| crystal | symmetry | case | method | remark | effective mass of electrons [m0] | observed |
|---|---|---|---|---|---|---|
| In2Al2PSb3 | Cm | - | PBEsol | doubtful: the gap is so narrow that the bands may be inverted | 0.05 | - |
| Cs4Cu3AgO4 | Fmm2 | - | r2SCAN+D3(BJ) | - | 0.39 | - |
| Be2HgZnS4 | Cm | - | r2SCAN | - | 0.24 | - |
| Hf3PtS8 | P2/m | - | LDA | - | 0.66 | - |
| CsPdO6I | P312 | - | mTASK | doubtful | 2.10 | - |
| SbAsTe3 | Pnma | - | TASK | - | 0.17 | - |
| BaTiAsPO8 | P3 | - | r2SCAN | doubtful | 4.22 | - |
| BaAgBiS3 | P2_1/m | - | optB88-vdW | - | 0.37 | - |
| CsBeBr3 | Cmc2_1 | - | TM | - | 0.37 | - |
| AuGaTe2 | Ibam | two-dimensional crystal, 1L nanosheet | TASK | - | 0.28 | - |
| Zn3CdHg2O6 | Cm | - | HSE06 | - | 0.26 | - |
| Zr3Ti2S10 | C2/m | two-dimensional crystal, 2 ML | r2SCAN+D3(BJ) | doubtful | 0.75 | - |
| PbZnTe2 | P3m1 | sheet, 2 layers | PBEsol | - | 0.08 | - |
| K2InGaS4 | Pc | - | PBEsol | - | 0.34 | - |
| Ga2PAs | P2_1/m | - | r2SCAN+D4 | - | 0.22 | - |
| HfSnPtSe6 | Cm | - | r2SCAN+D3(BJ) | doubtful | 1.02 | - |
| In2GaAlO6 | R-3 | - | r2SCAN | - | 0.26 | - |
| Ga3TeSeS | Cm | two-dimensional crystal, 1L nanosheet | r2SCAN+D3(BJ) | - | 0.22 | - |
| Cs2BaSn2S4 | C2/m | - | r2SCAN | - | 0.42 | - |
| wurtzite AlAs | P6_3mc | - | TASK | - | 0.31 | AlAs (F-43m): electron mass 0.71 m_e (density-of-states, X minimum) |
| LiAgSb2O4 | Pm | - | vdW-DF2 | - | 1.47 | - |
| Rb3K2CuAsP | R3m | - | GAM | - | 0.17 | - |
| SnGeSi4N8 | Pm | - | r2SCAN+rVV10 | - | 0.42 | - |
| AgCrO3F | C2/m | two-dimensional crystal, 2 ML | rVV10 | - | 2.95 | - |